[detailed balance with unit sticking on RPBE//rev-vdW-DF2] TiCl4* on Al-terminated Al3Ti(110) (remark: the same calculation in rev-vdW-DF2 missed its lab check on binding energies): common logarithm of the desorption rate coefficient k_des in s⁻¹ at 200 °C = 6.7, common logarithm of the desorption rate coefficient k_des in s⁻¹ at 300 °C = 8.5, common logarithm of the desorption rate coefficient k_des in s⁻¹ at 400 °C = 9.7
[detailed balance with unit sticking on rev-vdW-DF2] Ru(chd)(CO)3 adsorbed on Ru(10-15), chd: 1,3-cyclohexadiene (remark: this method missed its lab check on binding energies; some starts fell apart, so it may be short-lived): common logarithm of the desorption rate coefficient k_des in s⁻¹ at 200 °C = -22.5, common logarithm of the desorption rate coefficient k_des in s⁻¹ at 300 °C = -14.9, common logarithm of the desorption rate coefficient k_des in s⁻¹ at 400 °C = -9.6
[detailed balance with unit sticking on r2SCAN+rVV10//rev-vdW-DF2] AlF2I adsorbate on the Al/Ni-terminated NiAl(110) facet (remark: the same calculation in rev-vdW-DF2 missed its lab check on binding energies; a bond is so stretched that an adsorbate may be little more than its pieces): common logarithm of the desorption rate coefficient k_des in s⁻¹ at 200 °C = -8.4, common logarithm of the desorption rate coefficient k_des in s⁻¹ at 300 °C = -4.0, common logarithm of the desorption rate coefficient k_des in s⁻¹ at 400 °C = -1.0
[detailed balance with unit sticking on r2SCAN+rVV10//rev-vdW-DF2] Al(CH3)I2 adsorbed on an aluminum-terminated γ-TiAl(110) slab (remark: the same calculation in rev-vdW-DF2 missed its lab check on binding energies; some starts fell apart, so it may be short-lived; the slab's lower magnetic state isn't used): common logarithm of the desorption rate coefficient k_des in s⁻¹ at 200 °C = -3.3, common logarithm of the desorption rate coefficient k_des in s⁻¹ at 300 °C = 0.2, common logarithm of the desorption rate coefficient k_des in s⁻¹ at 400 °C = 2.7
[detailed balance with unit sticking on optB88-vdW//rev-vdW-DF2] SiI2(CH3)2(ads) on Cu(111) (remark: the same calculation in rev-vdW-DF2 missed its lab check on binding energies): common logarithm of the desorption rate coefficient k_des in s⁻¹ at 200 °C = 8.3, common logarithm of the desorption rate coefficient k_des in s⁻¹ at 300 °C = 9.7, common logarithm of the desorption rate coefficient k_des in s⁻¹ at 400 °C = 10.7
[detailed balance with unit sticking on optB88-vdW//rev-vdW-DF2] O2 adsorption on Ru/Si-terminated CsCl-type RuSi(110) (remark: the same calculation in rev-vdW-DF2 missed its lab check on binding energies): common logarithm of the desorption rate coefficient k_des in s⁻¹ at 200 °C = -0.5, common logarithm of the desorption rate coefficient k_des in s⁻¹ at 300 °C = 2.4, common logarithm of the desorption rate coefficient k_des in s⁻¹ at 400 °C = 4.5
[detailed balance with unit sticking on optB88-vdW//rev-vdW-DF2] CH3Cl adsorbed on Si-terminated MnP-type RhSi(011) (axes b < a < c) (remark: the same calculation in rev-vdW-DF2 missed its lab check on binding energies): common logarithm of the desorption rate coefficient k_des in s⁻¹ at 200 °C = 10.2, common logarithm of the desorption rate coefficient k_des in s⁻¹ at 300 °C = 10.9, common logarithm of the desorption rate coefficient k_des in s⁻¹ at 400 °C = 11.3
[detailed balance with unit sticking on optB88-vdW//rev-vdW-DF2] Al(CH3)2Cl(ads) on W(110) (remark: the same calculation in rev-vdW-DF2 missed its lab check on binding energies; some starts fell apart, so it may be short-lived): common logarithm of the desorption rate coefficient k_des in s⁻¹ at 200 °C = -3.2, common logarithm of the desorption rate coefficient k_des in s⁻¹ at 300 °C = 0.4, common logarithm of the desorption rate coefficient k_des in s⁻¹ at 400 °C = 3.0
[detailed balance with unit sticking on optB88-vdW//rev-vdW-DF2] SiI4* on Si-terminated Mo5Si3(110) (remark: the same calculation in rev-vdW-DF2 missed its lab check on binding energies): common logarithm of the desorption rate coefficient k_des in s⁻¹ at 200 °C = -10.4, common logarithm of the desorption rate coefficient k_des in s⁻¹ at 300 °C = -5.6, common logarithm of the desorption rate coefficient k_des in s⁻¹ at 400 °C = -2.3
[detailed balance with unit sticking on rev-vdW-DF2] cyclo[CH2CH2CH2CH2CH2] adsorbed on Si-terminated Mo3Si(110) (remark: this method missed its lab check on binding energies): common logarithm of the desorption rate coefficient k_des in s⁻¹ at 200 °C = 11.2, common logarithm of the desorption rate coefficient k_des in s⁻¹ at 300 °C = 12.0, common logarithm of the desorption rate coefficient k_des in s⁻¹ at 400 °C = 12.5
[detailed balance with unit sticking on optB88-vdW//rev-vdW-DF2] SiH2(CH3)2(ads) on Ni(111) (remark: the same calculation in rev-vdW-DF2 missed its lab check on binding energies; some starts fell apart, so it may be short-lived): common logarithm of the desorption rate coefficient k_des in s⁻¹ at 200 °C = 11.1, common logarithm of the desorption rate coefficient k_des in s⁻¹ at 300 °C = 11.7, common logarithm of the desorption rate coefficient k_des in s⁻¹ at 400 °C = 12.1
[detailed balance with unit sticking on r2SCAN+rVV10//rev-vdW-DF2] Ti(N(CH3)2)4 adsorbed on Si/Ti-terminated C54-TiSi2(131) (axes a < b < c) (remark: the same calculation in rev-vdW-DF2 missed its lab check on binding energies; some starts fell apart, so it may be short-lived): common logarithm of the desorption rate coefficient k_des in s⁻¹ at 200 °C = -7.5, common logarithm of the desorption rate coefficient k_des in s⁻¹ at 300 °C = -2.0, common logarithm of the desorption rate coefficient k_des in s⁻¹ at 400 °C = 1.9
[detailed balance with unit sticking on optB88-vdW//rev-vdW-DF2] CH3Cl adsorbed on the N termination of epsilon-TaN(10-11) (remark: the same calculation in rev-vdW-DF2 missed its lab check on binding energies): common logarithm of the desorption rate coefficient k_des in s⁻¹ at 200 °C = 3.4, common logarithm of the desorption rate coefficient k_des in s⁻¹ at 300 °C = 5.5, common logarithm of the desorption rate coefficient k_des in s⁻¹ at 400 °C = 6.8
[detailed balance with unit sticking on r2SCAN+rVV10//rev-vdW-DF2] AlHF2 adsorbate on the Al/Rh-terminated RhAl(110) facet (remark: the same calculation in rev-vdW-DF2 missed its lab check on binding energies): common logarithm of the desorption rate coefficient k_des in s⁻¹ at 200 °C = -14.7, common logarithm of the desorption rate coefficient k_des in s⁻¹ at 300 °C = -9.2, common logarithm of the desorption rate coefficient k_des in s⁻¹ at 400 °C = -5.4
[detailed balance with unit sticking on r2SCAN+rVV10//rev-vdW-DF2] adsorbed Zn(C2H5)(acac) on the rhodium (111) surface, acac: acetylacetonate (remark: the same calculation in rev-vdW-DF2 missed its lab check on binding energies; the slab's lower magnetic state isn't used): common logarithm of the desorption rate coefficient k_des in s⁻¹ at 200 °C = -12.3, common logarithm of the desorption rate coefficient k_des in s⁻¹ at 300 °C = -6.7, common logarithm of the desorption rate coefficient k_des in s⁻¹ at 400 °C = -2.7
[detailed balance with unit sticking on optB88-vdW//rev-vdW-DF2] adsorbed Al(N(CH3)2)F2 on the mixed Al–Ir-terminated (110) facet of IrAl (remark: the same calculation in rev-vdW-DF2 missed its lab check on binding energies): common logarithm of the desorption rate coefficient k_des in s⁻¹ at 200 °C = -9.7, common logarithm of the desorption rate coefficient k_des in s⁻¹ at 300 °C = -4.8, common logarithm of the desorption rate coefficient k_des in s⁻¹ at 400 °C = -1.4
[detailed balance with unit sticking on optB88-vdW//rev-vdW-DF2] BHBr2 adsorbed on Mo(321) (remark: the same calculation in rev-vdW-DF2 missed its lab check on binding energies): common logarithm of the desorption rate coefficient k_des in s⁻¹ at 200 °C = -12.1, common logarithm of the desorption rate coefficient k_des in s⁻¹ at 300 °C = -7.1, common logarithm of the desorption rate coefficient k_des in s⁻¹ at 400 °C = -3.6
[detailed balance with unit sticking on RPBE//rev-vdW-DF2] Al(C2H5)2I on Al-terminated θ-CuAl2(001) (remark: the same calculation in rev-vdW-DF2 missed its lab check on binding energies): common logarithm of the desorption rate coefficient k_des in s⁻¹ at 200 °C = 12.3, common logarithm of the desorption rate coefficient k_des in s⁻¹ at 300 °C = 13.2, common logarithm of the desorption rate coefficient k_des in s⁻¹ at 400 °C = 13.8
[detailed balance with unit sticking on rev-vdW-DF2] CH2CNH* on Si-terminated TaSi2(10-12) (remark: this method missed its lab check on binding energies): common logarithm of the desorption rate coefficient k_des in s⁻¹ at 200 °C = -6.8, common logarithm of the desorption rate coefficient k_des in s⁻¹ at 300 °C = -2.4, common logarithm of the desorption rate coefficient k_des in s⁻¹ at 400 °C = 0.7
[detailed balance with unit sticking on rev-vdW-DF2] adsorbed Mo(CO)6 on silicon-terminated MoSi2(10-11) (hexagonal polymorph) (remark: this method missed its lab check on binding energies): common logarithm of the desorption rate coefficient k_des in s⁻¹ at 200 °C = 12.8, common logarithm of the desorption rate coefficient k_des in s⁻¹ at 300 °C = 13.3, common logarithm of the desorption rate coefficient k_des in s⁻¹ at 400 °C = 13.7
[detailed balance with unit sticking on r2SCAN+rVV10//rev-vdW-DF2] cyclo[CH(SiI3)CHCHCHCH] adsorbed on Si-terminated IrSi(011) (axes b < a < c) (remark: the same calculation in rev-vdW-DF2 missed its lab check on binding energies): common logarithm of the desorption rate coefficient k_des in s⁻¹ at 200 °C = -4.1, common logarithm of the desorption rate coefficient k_des in s⁻¹ at 300 °C = 0.1, common logarithm of the desorption rate coefficient k_des in s⁻¹ at 400 °C = 3.1
[detailed balance with unit sticking on r2SCAN+rVV10//rev-vdW-DF2] Si(CH3)3(N(C(CH3)(NCH(CH3)2))(CH(CH3)2)) adsorbed on Co(0001) (remark: the same calculation in rev-vdW-DF2 missed its lab check on binding energies): common logarithm of the desorption rate coefficient k_des in s⁻¹ at 200 °C = 6.0, common logarithm of the desorption rate coefficient k_des in s⁻¹ at 300 °C = 8.2, common logarithm of the desorption rate coefficient k_des in s⁻¹ at 400 °C = 9.6
[detailed balance with unit sticking on rev-vdW-DF2] tmeda adsorbed on Al/Co-terminated CoAl(110), tmeda: tetramethylethylenediamine (remark: this method missed its lab check on binding energies): common logarithm of the desorption rate coefficient k_des in s⁻¹ at 200 °C = 5.2, common logarithm of the desorption rate coefficient k_des in s⁻¹ at 300 °C = 7.5, common logarithm of the desorption rate coefficient k_des in s⁻¹ at 400 °C = 9.1
[detailed balance with unit sticking on RPBE//rev-vdW-DF2] SiH4 adsorbed on Sc/Si-terminated ScSi(010) (axes c < a < b) (remark: the same calculation in rev-vdW-DF2 missed its lab check on binding energies): common logarithm of the desorption rate coefficient k_des in s⁻¹ at 200 °C = 8.9, common logarithm of the desorption rate coefficient k_des in s⁻¹ at 300 °C = 10.0, common logarithm of the desorption rate coefficient k_des in s⁻¹ at 400 °C = 10.8
[detailed balance with unit sticking on rev-vdW-DF2] Al(N(CH3)2)F2 adspecies on the Al-terminated (100) surface of RuAl (remark: this method missed its lab check on binding energies): common logarithm of the desorption rate coefficient k_des in s⁻¹ at 200 °C = -12.1, common logarithm of the desorption rate coefficient k_des in s⁻¹ at 300 °C = -6.8, common logarithm of the desorption rate coefficient k_des in s⁻¹ at 400 °C = -3.1
[detailed balance with unit sticking on r2SCAN+rVV10//rev-vdW-DF2] Si2H6 adsorbed on Si-terminated tetragonal WSi2(112) (remark: the same calculation in rev-vdW-DF2 missed its lab check on binding energies): common logarithm of the desorption rate coefficient k_des in s⁻¹ at 200 °C = 11.5, common logarithm of the desorption rate coefficient k_des in s⁻¹ at 300 °C = 12.0, common logarithm of the desorption rate coefficient k_des in s⁻¹ at 400 °C = 12.4
[detailed balance with unit sticking on RPBE//rev-vdW-DF2] SiH2Cl2 adsorbed on Ni-terminated δ-Ni2Si(100) (axes b < a < c) (remark: the same calculation in rev-vdW-DF2 missed its lab check on binding energies): common logarithm of the desorption rate coefficient k_des in s⁻¹ at 200 °C = 6.1, common logarithm of the desorption rate coefficient k_des in s⁻¹ at 300 °C = 7.9, common logarithm of the desorption rate coefficient k_des in s⁻¹ at 400 °C = 9.2
[detailed balance with unit sticking on optB88-vdW//rev-vdW-DF2] AlH3 adsorbate on the Al/Sc-terminated Al3Sc(111) facet (remark: the same calculation in rev-vdW-DF2 missed its lab check on binding energies; some starts fell apart, so it may be short-lived): common logarithm of the desorption rate coefficient k_des in s⁻¹ at 200 °C = -3.2, common logarithm of the desorption rate coefficient k_des in s⁻¹ at 300 °C = 0.1, common logarithm of the desorption rate coefficient k_des in s⁻¹ at 400 °C = 2.4
[detailed balance with unit sticking on r2SCAN+rVV10//rev-vdW-DF2] HF* on Si-terminated CoSi2(111) (remark: the same calculation in rev-vdW-DF2 missed its lab check on binding energies): common logarithm of the desorption rate coefficient k_des in s⁻¹ at 200 °C = 11.7, common logarithm of the desorption rate coefficient k_des in s⁻¹ at 300 °C = 12.0, common logarithm of the desorption rate coefficient k_des in s⁻¹ at 400 °C = 12.2
[detailed balance with unit sticking on rev-vdW-DF2] Al(C2H5)2(CH3O)* on Al-terminated Al3Ta(110) (remark: this method missed its lab check on binding energies; some starts fell apart, so it may be short-lived): common logarithm of the desorption rate coefficient k_des in s⁻¹ at 200 °C = -3.1, common logarithm of the desorption rate coefficient k_des in s⁻¹ at 300 °C = 0.8, common logarithm of the desorption rate coefficient k_des in s⁻¹ at 400 °C = 3.4
[detailed balance with unit sticking on r2SCAN+rVV10//rev-vdW-DF2] cyclic CH2CH2CH2CH2CH2CH2CH2CH2 adsorbed on the Ir(211) surface (remark: the same calculation in rev-vdW-DF2 missed its lab check on binding energies): common logarithm of the desorption rate coefficient k_des in s⁻¹ at 200 °C = 3.2, common logarithm of the desorption rate coefficient k_des in s⁻¹ at 300 °C = 5.5, common logarithm of the desorption rate coefficient k_des in s⁻¹ at 400 °C = 7.1
[detailed balance with unit sticking on RPBE//rev-vdW-DF2] CH3NHCHCH2 adsorbed on Co/Si-terminated CoSi(100) (remark: the same calculation in rev-vdW-DF2 missed its lab check on binding energies): common logarithm of the desorption rate coefficient k_des in s⁻¹ at 200 °C = 11.9, common logarithm of the desorption rate coefficient k_des in s⁻¹ at 300 °C = 13.0, common logarithm of the desorption rate coefficient k_des in s⁻¹ at 400 °C = 13.8